At the rev-vdW-DF2 level, CCHCHC(C)CHC on Rh(211) shows a shortest adsorbate-to-substrate C–Rh bond distance of 1.90 angstrom and a largest C-C bond length inside the adsorbate of 1.45 angstrom.